Hf3Si5Ge (C2) was studied in HSE06 hybrid DFT, where its volume equals 16.3 Å³ per atom.

Within HSE06 hybrid DFT, Bi3SbTe6 (R3m) is found to have a calculated band gap of 0.75 eV.